| Formula | Symmetry | Case | Functional | Remark | Result |
|---|---|---|---|---|---|
| MgMoO$_{4}$ (magnesium molybdate) | Cmcm | neutral copper at an interstitial site, 36 atoms per supercell, pure elements as reference | BEEF-vdW | doubtful: it includes the strain energy of another functional's geometry | defect formation energy 2.51 eV |
| Mg5ZnGa2 | P63/mmc | In substituting for Zn, 1 in 6 | WC | doubtful | density of states within about 0.4 eV of the Fermi level 0.275 states/eV per atom |
| W$_{2}$Mo$_{3}$S$_{2}$Se$_{8}$ | Cm | - | optB88-vdW | doubtful | mean electron mass 0.73 m_e |
| Au$_{5}$CuBi$_{4}$(110) surface | I4 | slab thickness = 12.1 Å | HSE06 | doubtful: it includes the strain energy of another functional's geometry | surface energy 0.42 J/m2 |
| Ba2Au3Sn4As | P-4m2 | - | HSE03 | - | density of states within about 0.4 eV of the Fermi level 0.356 states/eV per atom |
| Nb$_{2}$Cr$_{3}$Al | R$\bar{3}$m | neutral niobium antisite on the aluminum site, 24 atoms per supercell, pure elements as reference | r2SCAN-L | doubtful: it includes the strain energy of another functional's geometry | defect formation energy 1.71 eV |
| YCuAs$_{2}$ | C2/m | antimony replacing arsenic (4-fold site), substitution level 1/16 | PBEsol | doubtful: the cells may differ in a second way, such as a distortion that only some of them made, so their differences needn't come from the stated change | density of states within about 0.4 eV of the Fermi level 0.217 states/eV per atom |
| IrRh$_{2}$In$_{3}$(010) surface | Cmmm | slab thickness = 13.1 Å | r²SCAN | - | work function 4.69 eV |